Simulation summary

According to HSE06 on r²SCAN geometries, an O atom (bonded to 3 Ga; 3.52 Å from the defect) at interstitial H (charge -1; as a hydroxyl; nearest metals Ga at 2.3 Å, Zn at 2.8 Å, Ga at 3.0 Å, Ga at 3.1 Å and Ga at 3.1 Å) in non-crystalline Ga-Zn oxide of metal composition Ga:Zn = 5:1 (remark: such values missed their lab check; a learned potential made the glass; metals trap two of the electrons, and in HSE06 such forms are almost never as stable as charge +1) has a quadrupole coupling C_Q of ¹⁷O of 6.34 MHz.
At the HSE06 on r²SCAN geometries level, an O atom (bonded to 1 In and 3 Zn; 2.53 Å from the defect) (the lower in coupling of 2 such) at interstitial H (charge -1; as H on metal; nearest metals In at 1.9 Å, Zn at 1.9 Å, Zn at 2.4 Å, In at 2.5 Å and Ga at 3.2 Å) in amorphous oxide with a metal composition of In:Ga:Zn = 5:1:6 (remark: such values missed their lab check; a learned potential made the glass; usually not the lowest form at this charge) shows a quadrupole coupling C_Q of ¹⁷O of -3.17 MHz.
According to r²SCAN, an O atom (bonded to 3 In and 1 Ga; 3.92 Å from the defect) at interstitial H (charge +1; as a hydroxyl; nearest metals Ga at 2.5 Å, Ga at 2.7 Å, In at 2.7 Å, In at 2.7 Å and Ga at 2.8 Å) in amorphous In-Ga oxide (In:Ga = 1:1) (remark: such values missed their lab check; a learned potential made the glass) has a quadrupole coupling C_Q of ¹⁷O of -3.75 MHz and a field-gradient asymmetry η of 0.33.
At the LAK on r²SCAN geometries level, an O atom (bonded to 2 In and 1 Ga at 1.87 to 2.17 Å) in low-density a-InGaZnO4 (ρ = 5.53 g/cm³) (quenched sample no. 4, free of defects) (remark: such values missed their lab check; a learned potential made the glass) shows a quadrupole coupling C_Q of ¹⁷O of 2.93 MHz.
According to LAK on r²SCAN geometries, an O atom (bonded to 2 In and 1 Ga; 2.51 Å from the defect) at an O vacancy (charge 0; the missing O was bonded to 1 In, 2 Ga and 1 Zn; nearest metals In at 1.7 Å, Ga at 2.0 Å, Zn at 2.1 Å, Ga at 2.2 Å and In at 3.7 Å) in amorphous oxide with a metal composition of In:Ga:Zn = 3:1:2 (remark: such values missed their lab check; a learned potential made the glass; it may ionize in a larger cell; the sign means little, as η is near 1) has a quadrupole coupling C_Q of ¹⁷O of 3.72 MHz.
At the HSE06 on r²SCAN geometries level, an O atom (bonded to 4 In; 3.70 Å from the defect) at an O vacancy (charge 0; the missing O was bonded to 4 In; nearest metals In at 2.0 Å, In at 2.0 Å, In at 2.4 Å, In at 2.7 Å and In at 4.0 Å) in amorphous In2O3 (remark: such values missed their lab check; a learned potential made the glass; it may ionize in a larger cell) shows a quadrupole coupling C_Q of ¹⁷O of -1.87 MHz.
At the HSE06 on r²SCAN geometries level, an O atom (bonded to 2 In and 1 Ga at 1.89 to 2.08 Å) in amorphous oxide with a metal composition of In:Ga:Zn = 2:1:1 (quenched sample no. 6, free of defects) (remark: such values missed their lab check; a learned potential made the glass) shows a quadrupole coupling C_Q of ¹⁷O of 4.27 MHz.
At the LAK on r²SCAN geometries level, an O atom (bonded to 2 Ga and 1 Zn at 1.80 to 1.96 Å) in amorphous In-Ga-Zn oxide (In:Ga:Zn = 2:2:1) (defect-free, quenched sample 8) (remark: such values missed their lab check; a learned potential made the glass) shows a quadrupole coupling C_Q of ¹⁷O of 5.15 MHz.
According to LAK on r²SCAN geometries, an O atom (bonded to 4 Zn; 3.64 Å from the defect) at an O vacancy holding two H (charge +2; as one H on metal and a hydroxyl; the missing O was bonded to 1 Ga and 2 Zn; nearest metals Ga at 1.8 Å, Zn at 1.9 Å, Zn at 2.9 Å, Ga at 3.3 Å and Zn at 3.4 Å) in amorphous In-Ga-Zn oxide (In:Ga:Zn = 1:1:4) (remark: such values missed their lab check; a learned potential made the glass) has a quadrupole coupling C_Q of ¹⁷O of 2.15 MHz.
At the r²SCAN level, an O atom (bonded to 2 In, 1 Ga and 1 Zn at 1.84 to 2.22 Å) in amorphous In-Ga-Zn oxide (In:Ga:Zn = 1:1:2) (defect-free, quenched sample 1) (remark: such values missed their lab check; a learned potential made the glass) shows a quadrupole coupling C_Q of ¹⁷O of -3.65 MHz and a field-gradient asymmetry η of 0.19.
According to r²SCAN with semicore states, an O atom (bonded to 4 Zn at 1.93 to 2.02 Å) in amorphous Ga-Zn oxide (Ga:Zn = 1:2) (defect-free, quenched sample 2) (remark: such values missed their lab check; a learned potential made the glass) has a quadrupole coupling C_Q of ¹⁷O of -2.50 MHz.
According to LAK on r²SCAN geometries, an O atom (bonded to 1 In, 1 Ga and 1 Zn; 3.82 Å from the defect) at interstitial H (charge +1; as a hydroxyl; nearest metals Zn at 2.3 Å, Ga at 2.5 Å, In at 2.7 Å, Zn at 2.8 Å and Ga at 3.0 Å) in amorphous In-Ga-Zn oxide (In:Ga:Zn = 1:2:1) (remark: such values missed their lab check; a learned potential made the glass; includes a lasting rearrangement of the glass) has a quadrupole coupling C_Q of ¹⁷O of 4.68 MHz.